## alpha-GaN, As-for-N substitution next to a Zn-for-Ga substitution, charge 0, spin 1/2, about Cs symmetry, nucleus: N with 3 Ga at 1.92 to 1.93 Å and 1 Zn at 1.96 Å, 3.25 Å from the atom with the most spin, mean of 2 alike
PBEsol on HSE06 geometries results
isotropic ¹⁴N hyperfine coupling a: 5.53 MHz
axial ¹⁴N hyperfine coupling b (A∥ = a + 2b): 3.77 MHz
quadrupole coupling eQVzz/h of ¹⁴N: -0.66 MHz
net spin on the atom (in its Voronoi cell): 0.074 electrons

## amorphous Ga-Zn-O with Ga:Zn = 1:1, O atom (bonded to 4 Zn; to 3 Zn without the defect; 2.50 Å from the defect) at an O vacancy holding two H (charge 0; as two H on metals; the missing O was bonded to 1 Ga and 2 Zn; nearest metals Ga at 1.8 Å, Zn at 2.0 Å, Zn at 2.1 Å, Zn at 2.8 Å and Zn at 3.7 Å)
LAK on r2SCAN geometries results
remark: such values missed their lab check; a learned potential made the glass
quadrupole coupling C_Q of ¹⁷O: 1.03 MHz